DFT results

Q: What does LAK with a full core hole on r2SCAN geometries give for a random O atom in amorphous In-Ga-Zn oxide (In:Ga:Zn = 1:1:4) (defect-free) (remark: such values missed their lab check; a learned potential made the glass)?
A: The 48-site mean of the normalised first moment M_1/M_0 of the O K-edge XAS (528–548 eV integration window, 1 eV broadening, calibrated against the measured ZnO peak) is 538.53 eV, the center of gravity of the O K-edge absorption spectrum between 528 and 548 eV (broadened by 1 eV, calibrated against the measured peak of ZnO, lowest of 48 sites) is 537.53 eV, the highest of 48 site-resolved oxygen K-edge absorption centroids (taken from 528 to 548 eV, spectra broadened by 1 eV and calibrated to the experimental ZnO peak) is 539.03 eV, the 1σ of the O K-edge XANES centroid (N = 48 sites) is 0.28 eV and the mean O K-edge absorption centroid energy of the 3 O atoms bonded to 2 Ga and 1 Zn (window 528–548 eV, broadening 1 eV, energy scale calibrated to the measured peak of ZnO) is 538.48 eV.

Task: estimate the r2SCAN with half a core hole result for the O atom (of those within 4 Å) whose 1s level changes most at an O vacancy (charge +2) in amorphous In-Ga-Zn oxide (In:Ga:Zn = 3:2:1) (remark: such values missed their lab check; a learned potential made the glass; some sites aren't minima in HSE06; some sites include a lasting rearrangement of the glass).
Answer: 36-site mean of the normalised first moment M_1/M_0 of the O K-edge XAS (528–548 eV integration window, 1 eV broadening, calibrated against the measured ZnO peak) 538.64 eV, center of gravity of the O K-edge absorption spectrum between 528 and 548 eV (broadened by 1 eV, calibrated against the measured peak of ZnO, lowest of 36 sites) 538.15 eV, highest of 36 site-resolved oxygen K-edge absorption centroids (taken from 528 to 548 eV, spectra broadened by 1 eV and calibrated to the experimental ZnO peak) 539.18 eV, 1σ of the O K-edge XANES centroid (N = 36 sites) 0.29 eV, mean O K-edge absorption centroid energy of the 4 O atoms bonded to 2 In and 1 Ga (window 528–548 eV, broadening 1 eV, energy scale calibrated to the measured peak of ZnO) 538.50 eV and O K-edge XAS centroid (528–548 eV, 1 eV broadening, calibrated to the measured ZnO peak, averaged over the 5 O sites bonded to 2 In, 1 Ga and 1 Zn) 538.64 eV

Q: What does LAK with a full core hole on r2SCAN geometries give for the O atom (of those within 4 Å) whose 1s level changes most at an O vacancy (charge +2) in a-In–Ga–Zn–O with cation ratio In:Ga:Zn = 1:2:1 (remark: such values missed their lab check; a learned potential made the glass; some sites aren't minima in HSE06; some sites include a lasting rearrangement of the glass)?
A: The mean O K-edge absorption centroid energy of the 3 O atoms bonded to 1 In and 2 Ga (window 528–548 eV, broadening 1 eV, energy scale calibrated to the measured peak of ZnO) is 538.35 eV, the O K-edge XAS centroid (528–548 eV, 1 eV broadening, calibrated to the measured ZnO peak, averaged over the 4 O sites bonded to 1 In, 2 Ga and 1 Zn) is 538.39 eV, the O K-edge XANES onset energy shift with respect to the same atom in the defect-free host, 34-site average is -0.28 eV, the O K-edge absorption onset shift relative to the same atom without the defect, minimum over 34 sites is -1.91 eV, the O K-edge absorption onset shift relative to the same atom without the defect, maximum over 34 sites is 0.51 eV and the standard deviation (1σ) of the O K-edge absorption onset shift over 34 sites is 0.46 eV.

Task: estimate the r2SCAN with a full core hole result for a hydroxyl's O at interstitial H (charge +1) in a-In–Ga–Zn–O with cation ratio In:Ga:Zn = 3:1:2 (remark: such values missed their lab check; a learned potential made the glass; some sites aren't minima in HSE06; some sites include a lasting rearrangement of the glass).
Answer: mean O K-edge absorption centroid energy of the 9 O atoms bonded to 2 In and 1 Zn (window 528–548 eV, broadening 1 eV, energy scale calibrated to the measured peak of ZnO) 539.34 eV, E_centroid (O K-edge XAS, 528–548 eV, 1 eV broadening, calibrated to expt. ZnO peak, avg. of the 6 sites bonded to 3 In) 539.11 eV, O K-edge XANES onset energy shift with respect to the same atom in the defect-free host, 29-site average 1.95 eV, O K-edge absorption onset shift relative to the same atom without the defect, minimum over 29 sites 0.89 eV, O K-edge absorption onset shift relative to the same atom without the defect, maximum over 29 sites 3.00 eV and standard deviation (1σ) of the O K-edge absorption onset shift over 29 sites 0.42 eV